BEEF-vdW run on Pt4Se5STe2 in P1 finished: calculated energy band gap = 0.00 eV
r2SCAN-L run on InRhF6 in C2/m, free-standing 2D crystal, 3L finished: calculated energy band gap = 1.83 eV